compound  system  functional  remark  transition-state destabilization relative to the clean surface, both energies referenced to the gas (positive = less stable) [eV]
CH3CH(CH3)OH* dissociation to CH3C(CH3)OH* and H* on the Rh(111) surface with 1.9 preadsorbed EtCp ligands per nm²  surface cell area 1.57 nm²  r2SCAN+rVV10//rev-vdW-DF2  the same calculation in rev-vdW-DF2 missed its lab check on clean surfaces' barriers; the slab's lower magnetic state isn't used; it binds differently on the clean surface; the clean surface's cell may differ in width  0.31
reaction Ru(CH3)Cp(CO)2* → Ru(CH3)(CO)2* + (Cp)* on Ru(0001) precovered with 1.9 (Cp) per nm²  surface cell area 1.59 nm²  optB88-vdW//rev-vdW-DF2  the same calculation in rev-vdW-DF2 missed its lab check on clean surfaces' barriers; only an estimate, as no saddle converged; the clean surface's value is doubtful; it binds differently on the clean surface  -0.09